According to HSE06, on r2SCAN+rVV10's cells, orthorhombic Ba4PI4F [I222] has a pressure coefficient dE_g/dp of the HSE06 bandgap of -172 meV per GPa and a volume deformation potential aV of the HSE06 gap of 3.67 eV.
According to HSE06, on r2SCAN's cells, rhombohedral AgVF6 (silver vanadium fluoride) [R-3] has a pressure coefficient dE_g/dp of the HSE06 bandgap of -55 meV per GPa and a volume deformation potential aV of the HSE06 gap of 0.94 eV.